DFT results

PtSnS4 in C2/m, at 300 K by r2SCAN+rVV10 -> frequency at 50% cumulative lattice thermal conductivity for 100 nm grains 86 cm⁻¹, frequency at 90% cumulative lattice thermal conductivity for 100 nm grains 141 cm⁻¹